Within DFT-PBEsol, diffusion of the interstitial H along the Σ5 (210)[001] symmetric tilt grain boundary in rock-salt TiN (remark: not checked against measurements) is found to have a segregation energy referenced to the identical defect in bulk TiN (negative values favor segregation) of -2.53 eV.